DFT results

Crystal; Symmetry; Case; Theory; Result; lab value
monoclinic Mn₂CO₆Se; P2₁/m; -; r2SCAN+U; "D_calc 4.26 g/cm³; E_hull (compound itself excluded from the hull) 49 meV/atom"; -
monoclinic FeKSe₂; C2/c; -; PBE; "D_calc 3.73 g/cm³; E_hull (compound itself excluded from the hull) -43 meV/atom; cohesive energy 3.50 eV/atom"; -
tetragonal Hg₂TeI₂; P4₁2₁2; -; r2SCAN+rVV10; "D_calc 6.94 g/cm³; E_hull (compound itself excluded from the hull) 164 meV/atom; cohesive energy 1.52 eV/atom; DOS(EF) 0.06 per eV per atom"; -
K5Au4Se8Cl; P4/m; -; r2SCAN; "D_calc 5.40 g/cm³; E_hull (compound itself excluded from the hull) 45 meV/atom; cohesive energy 3.02 eV/atom"; -
tetragonal Ti₄ScC₄N; I4/m; -; r2SCAN; "D_calc 4.77 g/cm³; E_hull (compound itself excluded from the hull) 83 meV/atom; cohesive energy 6.94 eV/atom; DOS(EF) 0.13 per eV per atom"; -
Ba2YNbO6; Fm-3m; -; r2SCAN; "D_calc 6.06 g/cm³; E_hull (compound itself excluded from the hull) -68 meV/atom; cohesive energy 6.56 eV/atom"; density = 6.11 g/cm³
tetragonal HgFr₂GeTe₄; I4̄2m; -; r2SCAN+rVV10; D_calc 6.48 g/cm³; -
tetragonal Ba₂CsCl₅; I4/mcm; -; PBE; "D_calc 3.41 g/cm³; E_hull (compound itself excluded from the hull) 36 meV/atom; cohesive energy 3.90 eV/atom"; -
orthorhombic BaCsCl₃; Imma; -; r2SCAN+rVV10; "D_calc 3.18 g/cm³; E_hull (compound itself excluded from the hull) 83 meV/atom; cohesive energy 4.06 eV/atom"; -
monoclinic RuMoAs₂; P2₁/m; -; r2SCAN; "D_calc 9.09 g/cm³; cohesive energy 4.66 eV/atom; DOS(EF) 0.64 per eV per atom"; -
tetragonal ScLaSi; I4/mmm; -; r2SCAN; "D_calc 4.56 g/cm³; cohesive energy 4.91 eV/atom; DOS(EF) 0.55 per eV per atom"; -
trigonal PtKIO₆; P312; -; r2SCAN; "D_calc 5.42 g/cm³; E_hull (compound itself excluded from the hull) -16 meV/atom; cohesive energy 3.54 eV/atom"; -
tetragonal ThSiO₄; I4₁/a; -; r2SCAN+rVV10; "D_calc 7.50 g/cm³; E_hull (compound itself excluded from the hull) 27 meV/atom; cohesive energy 7.42 eV/atom"; ThSiO4 (α, zircon type (thorite), I41/amd): density = 6.63 g/cm³ (grown from tungstate melt)
cubic InEu; Pm3̄m; -; r2SCAN; "D_calc 7.24 g/cm³; E_hull (compound itself excluded from the hull) 15 meV/atom; cohesive energy 2.88 eV/atom; DOS(EF) 0.90 per eV per atom"; -
rhombohedral AlCu₂; R3m; -; r2SCAN+D4; "D_calc 6.85 g/cm³; E_hull (compound itself excluded from the hull) 146 meV/atom; DOS(EF) 0.29 per eV per atom"; -
monoclinic TiFeF₈; C2/m; -; r2SCAN+U; "D_calc 3.28 g/cm³; E_hull (compound itself excluded from the hull) 47 meV/atom"; -
(CH4N2)(C2N2S4); P1; -; r2SCAN+D3; D_calc 1.62 g/cm³; -
monoclinic Fe₂NaKO₄; Pc; -; PBE; "D_calc 3.17 g/cm³; cohesive energy 4.54 eV/atom"; -
Mn2F5; C2/c; -; PBE+U; D_calc 2.74 g/cm³; Mn2F5 (phase not stated): density = 3.86 g/cm³ (powder, directly measured, not X-ray)
orthorhombic Rh₂La₃Si₃; Cmcm; spin polarisation off; r2SCAN; "D_calc 6.55 g/cm³; cohesive energy 5.48 eV/atom; DOS(EF) 0.646 per eV per atom"; -
tetragonal Na₅K₂O₂I₃; I4/mmm; -; r2SCAN; "D_calc 3.30 g/cm³; E_hull (compound itself excluded from the hull) 38 meV/atom; cohesive energy 2.84 eV/atom"; -
rhombohedral AlMg₂LuTe₅; R3̄m; -; r2SCAN+rVV10; "D_calc 5.51 g/cm³; E_hull (compound itself excluded from the hull) 44 meV/atom; cohesive energy 3.72 eV/atom"; -
orthorhombic Fe₂NiO₄; Pmma; -; r2SCAN+U; "D_calc 5.23 g/cm³; E_hull (compound itself excluded from the hull) 59 meV/atom"; Fe2NiO4 (spinel, Fd-3m): density = 5.37 g/cm³ (X-ray density)
orthorhombic VAg₂KS₄; Pma2; -; r2SCAN+rVV10; "D_calc 3.37 g/cm³; E_hull (compound itself excluded from the hull) 35 meV/atom; cohesive energy 3.81 eV/atom"; -